Simulation summary

crystal; symmetry; method; remark; ΔEf [eV per atom]
Pb₃Zn₂CdS₃Se₃; #8; PBEsol; -; -0.5
zinc iron chromium oxide (ZnFe₂CrO₆); #146; r2SCAN; doubtful: it includes the strain energy of another functional's geometry; -1.7